First-principles data

Calculations on an In atom (bonded to 6 O; 3.38 Å from the defect) at an O vacancy holding two H (charge +2; as one H on metal and a hydroxyl; the missing O was bonded to 1 In, 1 Ga and 2 Zn; nearest metals Ga at 1.8 Å, Zn at 2.1 Å, In at 2.5 Å, Zn at 2.9 Å and Zn at 3.5 Å) in amorphous indium gallium zinc oxide with an atomic ratio of In:Ga:Zn = 4:2:3 with HSE06 on r2SCAN geometries (remark: such values missed their lab check, which had only other elements; a learned potential made the glass) yield a C_Q (e²qQ/h) of ¹¹⁵In of -144 MHz. Calculations on an isolated pair of neutral Ti and Cs atoms (lowest electronic state found, relative to the separate atoms) with scalar-relativistic MP2 (remark: not checked against measurements) yield an interaction energy ΔE_int at 0.9 Å of 274.9 eV, an interaction energy ΔE_int at 1 Å of 185.0 eV, an interaction energy ΔE_int at 1.1 Å of 123.3 eV, an interaction energy ΔE_int at 1.2 Å of 83.71 eV, an interaction energy ΔE_int at 1.3 Å of 57.37 eV and an interaction energy ΔE_int at 1.4 Å of 39.81 eV. Calculations on the reaction cyclo[CH(O)CHCHCHCH]* + O* → cyclo[CCHCH(O)CHCH]* + OH* on Ru(10-11) with optB88-vdW//rev-vdW-DF2 (remark: not checked against measurements) yield an energy change of the surface reaction, each species adsorbed on its own of 0.61 eV. With scalar-relativistic Hartree-Fock, we obtain for an isolated neutral Nb–Ag atom pair (lowest electronic state found, relative to the separate atoms) (remark: not checked against measurements) an interaction energy ΔE_int at 0.3 Å of 11319.0 eV, an interaction energy ΔE_int at 0.35 Å of 7783.7 eV, an interaction energy ΔE_int at 0.4 Å of 5395.7 eV, an interaction energy ΔE_int at 0.45 Å of 3816.5 eV, an interaction energy ΔE_int at 0.5 Å of 2791.6 eV and an interaction energy ΔE_int at 0.6 Å of 1601.5 eV. With HSE06 hybrid DFT, we obtain for an O vacancy with one H inside, in amorphous InZnO (cation ratio In:Zn = 1:2) (mean over 3 sites with 4 Zn around the site) (remark: a learned potential made the glass; not checked against measurements; in r2SCAN it would probably ionise first at some sites) an easiest single-hop barrier for conversion of metal-bound hydrogen to hydroxyl, charge state +1 of 1.22 eV and a minimum single-hop migration barrier of H among metal sites, q = +1 of 2.08 eV. With DFT (PBEsol), we obtain for carbon atoms inserted at random interstitial positions in TiSi2 [Fddd] (2.9 per 100 lattice sites) a N(EF) of 0.31 states/(eV atom). With r2SCAN on r2SCAN+rVV10 geometries, we obtain for a vacuum-separated HfO2 (001) slab containing 6 cation planes and constructed from the non-centrosymmetric orthorhombic structure (space group Pca2_1) (polar axis c, with 1 × (O²⁻ added on the positive face and O²⁻ taken off on the negative face) per 26 Å² cell, faces named by its polarization as cut) (remark: not checked against measurements) a bulk energy difference ΔE, parent phase minus monoclinic (P21/c) phase of 61.7 meV per cation. With vdW-DF2, we obtain for GaMe3 adsorbed on bare Ti(0001) (coverage 0.84 per nm², intact) (remark: the same calculation in r2SCAN+rVV10 missed its lab check; at best metastable, as a reacted form is lower in r2SCAN+rVV10) an E_ads (negative for stable adsorption) of -1.42 eV. Calculations on (dimethylamino)trimethylsilane adsorbed on TiN(111) capped by 1 ML O in the next-layer N positions, with one in three O bearing H (0.93 nm² cell) with transition-state theory on optB88-vdW//r2SCAN+rVV10 (remark: not checked against measurements) yield an Arrhenius activation energy Ea,des for desorption of the intact molecule, T = 250 °C of 1.26 eV, a log10(k_des/s⁻¹) for molecular desorption at 150 °C of 3.3, a log10(k_des/s⁻¹) for molecular desorption at 250 °C of 6.2, a log10(k_des/s⁻¹) for molecular desorption at 350 °C of 8.1 and a log10(k_des/s⁻¹) for molecular desorption at 450 °C of 9.5. Calculations on O-vacancy defect near the interface of an amorphous HfO2 film on amorphous In3GaZn2O8 (0.1 Å into the amorphous HfO2 from interface 1, at a site bonded to 2 Hf + 1 Zn) with HISS (remark: one site in one model; shallow levels aren't counted; a lower structure may be missing) yield an only stable charge state within the gap of amorphous In3GaZn2O8 of 2 e. Calculations on single Zr atom on free-standing ML 1H-MoSe2 with one empty Se column (where it lands, in a periodic sheet of 79 atoms) with r2SCAN+rVV10 yield an E_HOMO vs. vacuum level on the side with the atom of -5.09 eV and a LUMO energy relative to the vacuum level on the atom's side of -4.03 eV. Calculations on an O atom (bonded to 1 In and 2 Ga; 2.65 Å from the defect) at interstitial H (charge +1; as a hydroxyl; nearest metals Ga at 2.5 Å, In at 2.7 Å, Zn at 2.7 Å, In at 2.9 Å and Ga at 2.9 Å) in amorphous indium gallium zinc oxide with an atomic ratio of In:Ga:Zn = 1:2:1 with r2SCAN meta-GGA (remark: not checked against measurements; a learned potential made the glass; without the cell's charged background, about 0.2 eV higher per unit of positive charge; with the core hole its sign may differ) yield an initial-state ΔBE(O 1s) vs. the O mean in the defect-free film of 0.18 eV and a change in the atom's initial-state O 1s binding energy on introducing the defect of -0.01 eV. Calculations on the reaction [C5HF6O2]* + MoO2Cl2 → Cl* + [C5HF6O2]MoO2Cl at a full inhibitor layer of hexafluoroacetylacetone (enol) (bound by Hhfac + NH2* → C5HO2F6* + NH3; 1.7 per nm²), less one molecule per cell, on amorphous Si3N4 with 4.3 NH2 and 4.3 NH per nm² (1.16 nm² cell) with optB88-vdW//r2SCAN+rVV10 (remark: not checked against measurements; its edge-sharing tetrahedra may be unusually reactive; one patch of a glass that a learned potential made; the slab has a lower form) yield an ETS relative to the separated reactants of 1.17 eV, a barrier height measured from the adsorbed state of 2.38 eV, a ΔE, separated reactants → adsorbed products of -0.34 eV and an overall reaction energy, separated reactants to separated products of 0.63 eV. With r2SCAN meta-GGA, we obtain for an O atom (bonded to 1 In and 3 Zn; 2.92 Å from the defect) at an O vacancy holding one H (charge -1; as H on metal; the missing O was bonded to 3 In; nearest metals In at 1.9 Å, In at 1.9 Å, In at 2.0 Å, Zn at 2.9 Å and Ga at 3.5 Å) in amorphous InGaZnO4 quenched at 3 K/ps (remark: not checked against measurements; a learned potential made the glass; metals trap two of the electrons, and in HSE06 such forms are almost never as stable as charge +1; includes a lasting rearrangement of the glass; without the cell's charged background, about 0.2 eV higher per unit of positive charge; with the core hole its sign may differ) an initial-state ΔBE(O 1s) vs. the O mean in the defect-free film of -0.03 eV and a change in the atom's initial-state O 1s binding energy on introducing the defect of 0.29 eV. With RPBE//r2SCAN+rVV10, we obtain for the etch step (*O)3ZrF + HCl(g) → (*O)2ZrClF···*OH (HCl adding across the Zr-O back bond; Zr in place of the reacting Si atom) on OH-terminated SiO2(101) (α-cristobalite, single silanols, 4.9 OH nm⁻²) (1.63 nm² cell) (remark: not checked against measurements; a lower adsorbed state, with the proton already passed, may exist) an adsorption energy E_ads before reaction (negative = exothermic) of 0.02 eV. With rev-vdW-DF2, we obtain for an ordered monolayer of the carboxylic acid C9H18O2 (R-COOH → RCOO* + H*, R = octyl, H* on a surface anion) on bare monoclinic WO3(001) substrate (3.69 molecules per nm², 2 per cell) (remark: this kind of calculation missed its lab check; such tilts were far too large; protons moved, so the layer isn't quite the equation's product) a mean θ_tilt (tail axis to surface normal) of 48 deg. Calculations on an In atom (bonded to 6 O at 2.05 to 2.34 Å) in In2O3 (amorphous) (defect-free, quenched sample 3) with r2SCAN meta-GGA (remark: such values missed their lab check, which had only other elements; a learned potential made the glass) yield a C_Q (e²qQ/h) of ¹¹⁵In of 221 MHz and an EFG asymmetry parameter η of 0.15. With r2SCAN+rVV10 with PBEsol's Born charges and ε∞, we obtain for TiO2:Mg,F (rutile, 1 Mg_Ti + 2 F_O in 16 f.u.) (lowest arrangement found, stress-free, space group C2/m, the ideal rutile cell's axes a ≤ b, single domain at 0 K and fixed strain) (remark: this method missed its lab check; functionals disagree over twofold along one direction; functionals disagree on whether it's polar; the soft mode is very sensitive to the pseudopotentials; undoped rutile TiO2 comes out much too soft) a smallest principal component of the static permittivity tensor of 183, an intermediate principal static dielectric constant of 244 and a maximum principal static relative permittivity of 530. Calculations on an O atom (bonded to 2 Ga and 2 Zn; 3.49 Å from the defect) at an O vacancy (charge +2; the missing O was bonded to 2 In and 1 Zn; nearest metals In at 2.2 Å, In at 2.5 Å, Zn at 2.7 Å, Ga at 3.4 Å and Ga at 3.5 Å) in amorphous indium gallium zinc oxide with an atomic ratio of In:Ga:Zn = 1:3:2 with LAK on r2SCAN geometries (remark: such values missed their lab check; a learned potential made the glass; includes a lasting rearrangement of the glass) yield a NQCC C_Q for ¹⁷O of -2.26 MHz. Calculations on inner-sphere complex formation in water ([Al(H2O)6]³⁺ + F⁻ ⇌ [AlF(H2O)5]²⁺ + H2O) with ωB97M-V/SMD//B3LYP-D4 with no outer waters (remark: this method missed its lab check; the method's mean absolute error on like measurements is 8.1 log units) yield a log K for binding at 25 °C of 25.7 and a ΔG°_rxn(25 °C) of -146.8 kJ/mol. With rev-vdW-DF2//r2SCAN+rVV10, we obtain for the reaction [C4H4N]* + HfCp(NMe2)3 → NMe2* + [C4H4N]Hf(C5H5)(NMe2)2* (HfCp(NMe2)3 = (cyclopentadienyl)tris(dimethylamido)hafnium) at a full inhibitor layer of pyrrole (bound by pyrrole → C4H4N* + ½ H2; 4.0 per nm²) on clean Cu(111) (1.48 nm² cell) (remark: not checked against measurements; from a constrained structure, not a true saddle) an ETS relative to the separated reactants of 0.93 eV and a barrier height measured from the adsorbed state of 1.76 eV. Calculations on the aqueous cleavage of the Si-O bond of Si(CH2Cl)(OH)2-OSiH3 (a cluster model of a low-k film or a silane's monolayer) by HF (3 further explicit waters, etchant at 1 mol/L, associative path) with DLPNO-CCSD(T)/CBS//B3LYP-D4 plus ωB97M-V/SMD solvation (remark: this method missed its lab check; the change with temperature is unreliable) yield a base-10 logarithm of the per-bond Eyring rate in s⁻¹ at 80 °C and an etchant concentration of 1 mol L⁻¹ of 1.5. With PBE0-D3(BJ)//ωB97X-D3(BJ), we obtain for gaseous CH2FCF3 (name: 1,1,1,2-tetrafluoroethane) an ionisation energy (vertical) of 13.09 eV and an adiabatic ionization potential of 11.77 eV. With harmonic transition-state theory on RPBE//rev-vdW-DF2, we obtain for H loss from CH3C* to give CH2C* and H* on the Si-terminated (210) facet of HfSi (axis convention b < c < a) a log10 of the forward rate constant in s⁻¹ at 200 °C of 7.0, a log10 of the forward rate constant in s⁻¹ at 300 °C of 8.0, a log10 of the forward rate constant in s⁻¹ at 400 °C of 8.7 and a log10 of the reverse rate constant in s⁻¹ at 300 °C, per site at unit coverages of 9.8.